Within r²SCAN, trigonal HfSe8Sn3 [P-3m1] (remark: doubtful: it includes the strain energy of another functional's geometry) is found to have a formation energy of -0.7 eV/atom.
Within HSE, rhombohedral Al2Ca3S5Se [R3] is found to have a formation energy of -1.6 eV/atom.
CoNiCu6 [Cmmm] was studied in HSE (remark: doubtful: it includes the strain energy of another functional's geometry), where its formation energy equals 0.0 eV/atom.
Within mBEEF, tetragonal C4Cr4U [I4/m] (remark: doubtful: it includes the strain energy of another functional's geometry) is found to have a formation energy of 0.1 eV/atom.
Within PET-OMat-S (machine-learned potential), cubic Pb3S4Zn [P-43m] is found to have a formation energy of -0.4 eV/atom.
Within r²SCAN, FeRh4Zn2Sn [P4/mmm] is found to have a formation energy of -0.5 eV/atom.
Within r²SCAN, orthorhombic Cd3SeTe2 [C222] is found to have a formation energy of -0.5 eV/atom.
tetragonal Ba2In2OP2 [I4/mmm] was studied in SCAN (remark: doubtful: it includes the strain energy of another functional's geometry), where its formation energy equals -1.0 eV/atom.
rhombohedral Ga3SSbTe5 [R3m] was studied in r²SCAN+D3(BJ), where its formation energy equals -0.2 eV/atom.
tetragonal AuZr3 [P4/mmm] was studied in r²SCAN+rVV10 (remark: doubtful: it includes the strain energy of another functional's geometry), where its formation energy equals -0.3 eV/atom.
NaAlTe2 [I-42d] was studied in HSE, where its formation energy equals -0.8 eV/atom.
Within GGA-PBEsol, rhombohedral HgIn4Sb4Te [R3m] is found to have a formation energy of -0.1 eV/atom.
rhombohedral BaCa3Cu2Ni6 [R3m] was studied in GGA-PBEsol, where its formation energy equals -0.1 eV/atom.
tetragonal Ba3OP2Zn [P4/mmm] was studied in HSE, where its formation energy equals -1.3 eV/atom.
Within r²SCAN, rhombohedral CaNbO2 [R-3m] is found to have a formation energy of -2.4 eV/atom.
monoclinic AgGaS3Zn [Cm] was studied in HSE, where its formation energy equals -0.7 eV/atom.
monoclinic Ir2Si4Zr3 [C2/m] was studied in GGA-PBEsol, where its formation energy equals -1.0 eV/atom.
trigonal Hf2Pt2Se7Te [P3m1] was studied in r²SCAN+rVV10 (remark: doubtful: it includes the strain energy of another functional's geometry), where its formation energy equals -1.0 eV/atom.
tetragonal AgAl4NiRu2 [P4mm] was studied in LAK (remark: doubtful: it includes the strain energy of another functional's geometry), where its formation energy equals -0.5 eV/atom.
orthorhombic C2H6IP [Pbca] was studied in r²SCAN+D3(BJ), where its formation energy equals -0.2 eV/atom.
orthorhombic ordered Ir2Si0.5Ge0.5 [Pmn2_1] was studied in GGA-PBEsol, where its formation energy equals -0.3 eV/atom.
trigonal HfO6SrTe [P312] was studied in HSE, where its formation energy equals -2.5 eV/atom.
Within PBEsol+D3(BJ), monoclinic ordered Sn0.25Si0.75O2 [C2] (remark: doubtful: it includes the strain energy of another functional's geometry) is found to have a formation energy of -2.4 eV/atom.
tetragonal Ag4LiZn4 [I4/mmm] was studied in HSE, where its formation energy equals -0.1 eV/atom.
orthorhombic Ge5Se4SnTe2 [Pmm2] was studied in rMS-RPBEl (remark: doubtful: it includes the strain energy of another functional's geometry), where its formation energy equals 0.1 eV/atom.
PdAgCuO4 [Imma] was studied in MACE-MPA-0 (machine-learned potential), where its formation energy equals -0.5 eV/atom.
trigonal AlAsIn2P2 [P3m1] was studied in LAK (remark: doubtful: it includes the strain energy of another functional's geometry), where its formation energy equals -0.5 eV/atom.
trigonal V2W7 [P-3m1] was studied in r²SCAN, where its formation energy equals -0.1 eV/atom.
Within MS-B86bl, tetragonal AgInSb [I4mm] (remark: doubtful: it includes the strain energy of another functional's geometry) is found to have a formation energy of 0.1 eV/atom.
Within HSE, V5W3Pd4 [I4mm] (I4mm order with 33% unlike pairs) (remark: doubtful: it includes the strain energy of another functional's geometry) is found to have a formation energy of -0.1 eV/atom.
Within GGA-PBEsol, orthorhombic Nb4Ni3Rh [Pmmm] is found to have a formation energy of -0.2 eV/atom.
As2S2Se [Immm] was studied in PET-OMat-S (machine-learned potential), where its formation energy equals 0.0 eV/atom.